formula; case; method; remark; change in the ferromagnetic slab's spin moment on coating [μB per molecule]
bare Co(0001); ordered monolayer of the alkyne C14H26 (R-C≡CH → RCC* + ½ H2, R = dodecyl), 4.76 molecules per nm², 1 per cell; BEEF-vdW on rev-vdW-DF2 geometries; "not checked against measurements; uncertain by about 0.2 μB"; -1.2